DFT results

formula	symmetry	case	theory	remark	volume per atom [Å^3/atom]
VS2	R3m, no. 160	-	r2SCAN+D3(BJ)	-	16.7
ordered SnPbSe0.5Te1.5	Cmmm, no. 65	3 GPa	r2SCAN	-	30.5
VAu	P4/mmm, no. 123	-1.5% uniaxial deformation along [001]	OFR2	-	14.9
ordered Sn0.5Si0.5O2	Cc, no. 9	-	PET-MAD-S 1.6 (machine-learned potential)	-	17.1
Ti2NbCu6Al3	P4/mmm	-	r2SCAN	doubtful	13.6
Hg3Be5S7Se	P3m1, no. 156	+0.8% (10-10) biaxial strain	PBEsol	-	18.4
Be3CdZn3S7	R3m, no. 160	-	PET-OMAD-S (machine-learned potential)	-	17.7
MnAl6Ge2	P-62m, no. 189	-	r2SCAN	-	15.8